Calculated properties

Compound & Symmetry & Theory & Stiffness matrix element C$_{11}$ [GPa] & Stiffness matrix element C$_{12}$ [GPa] & Stiffness matrix element C$_{13}$ [GPa] & Stiffness matrix element C$_{22}$ [GPa] & Stiffness matrix element C$_{23}$ [GPa] & Stiffness matrix element C$_{33}$ [GPa] \\
\hline
Zn2Ga5Al4 & P-1 & r2SCAN & 92.3 & 66.3 & 73.5 & 86.2 & 55.4 & 87.8 \\